{"formula": "CH3N(CH3)CH2C(CH3)O adsorbed on the O-precovered (10.4 nm⁻²), Ni/Si-terminated NiSi(111) surface", "case": "supercell area of 1.16 nm²", "xc": "optB88-vdW//rev-vdW-DF2", "remark": "the same calculation in rev-vdW-DF2 missed its lab check on clean surfaces; the surface itself rearranges; the layer rearranges into a lower form than its reference; the layer has a lower arrangement that the search missed; the search may have missed a lower arrangement of the layer; may include a further rebuilding of the surface", "E_ads (negative if bound) [eV]": -3.46, "ΔE_ads relative to the clean surface (positive = weaker adsorption) [eV]": -0.66}
{"formula": "RuCp2 adsorbed on Ru(10-15)", "xc": "r2SCAN+rVV10//rev-vdW-DF2", "remark": "the same calculation in rev-vdW-DF2 missed its lab check; some starts fell apart, so it may be short-lived", "E_ads (negative if bound) [eV]": -3.81, "formation energy, ΔE_form, using solid Ru, CH4 gas and H2 gas as references [eV]": 9.55}